* orthorhombic MnPt2Zn8 [Immm]: r2SCAN meta-GGA Mn–Zn nearest-neighbor distance 2.59 angstrom, Pt–Zn nearest-neighbor distance 2.59 angstrom, dNN(Zn–Zn) 2.61 angstrom
* monoclinic ordered Na0.5Li0.5PuBr4 [P2/m]: r²SCAN+rVV10 Li–Br nearest-neighbor distance 2.74 angstrom, Pu–Br nearest-neighbor distance 2.82 angstrom, Na–Br nearest-neighbor distance 2.92 angstrom
* SmTiGe [P4/nmm]: r2SCAN meta-GGA Ti–Ge nearest-neighbor distance 2.74 angstrom, Sm–Ge nearest-neighbor distance 3.04 angstrom
* monoclinic La4B2N5 [C2/m]: r2SCAN meta-GGA B–N nearest-neighbor distance 1.47 angstrom, La–N nearest-neighbor distance 2.47 angstrom
* triclinic CsPd(SO4)2 [P-1]: r2SCAN meta-GGA S–O nearest-neighbor distance 1.44 angstrom, Pd–O nearest-neighbor distance 1.97 angstrom, Cs–O nearest-neighbor distance 3.16 angstrom
* orthorhombic Au4In2SnBi [Fmmm]: r2SCAN meta-GGA Au–Sn nearest-neighbor distance 2.78 angstrom, Au–Bi nearest-neighbor distance 2.87 angstrom, Au–In nearest-neighbor distance 2.87 angstrom
* RaAc2Mn2O7 [I4/mmm]: r²SCAN+U Mn–O nearest-neighbor distance 2.01 angstrom, Ac–O nearest-neighbor distance 2.52 angstrom, Ra–O nearest-neighbor distance 2.83 angstrom
* IrPt2Zn8 [Immm]: r2SCAN meta-GGA Ir–Zn nearest-neighbor distance 2.57 angstrom, Pt–Zn nearest-neighbor distance 2.58 angstrom, dNN(Zn–Zn) 2.63 angstrom
* tetragonal VCo3Al2 [P4/mmm]: r2SCAN meta-GGA V–Co nearest-neighbor distance 2.45 angstrom, Co–Al nearest-neighbor distance 2.46 angstrom
* orthorhombic LaRuGa2 [Pnma]: r2SCAN meta-GGA Ru–Ga nearest-neighbor distance 2.56 angstrom, La–Ru nearest-neighbor distance 2.82 angstrom
* Rb3PrTb2Se6 [C2/m]: r²SCAN+rVV10 Tb–Se nearest-neighbor distance 2.90 angstrom, Pr–Se nearest-neighbor distance 2.98 angstrom, Rb–Se nearest-neighbor distance 3.37 angstrom
* monoclinic La2CoGeO6 [P21/c]: r²SCAN+U Ge–O nearest-neighbor distance 1.90 angstrom, Co–O nearest-neighbor distance 2.09 angstrom, La–O nearest-neighbor distance 2.41 angstrom